{"compound": "[Sr(C2HO4)(H2O)6]+ in aqueous media", "system": "dodecahedral, singlet, ligand bound by 2 carboxyl O, protonated at carboxyl O; ligand, in any protonation state: oxalate", "method": "ωB97M-V/SMD//B3LYP-D4 with no outer waters", "intrinsic atomic orbital charge on Sr [e]": 1.78, "intrinsic atomic orbital charge on the oxalate ligand [e]": -0.93, "mean intrinsic atomic orbital charge per water ligand [e]": 0.03, "intrinsic atomic orbital charge on the most positive H [e]": 0.434}